crystal  symmetry  functional  remark  structural energy difference relative to the I4/m form [meV/atom]
Ba2TlNbO6  R-3  revTPSS  doubtful: it includes the strain energy of another functional's geometry  0.25